Calculated properties

DFT (r2SCAN) gives MgAg6Sn2 [P42/mnm] a hyperbolic bandwidth of 0.00 eV and an average interband dielectric loss factor ε″ over the 800–2500 nm band of 51.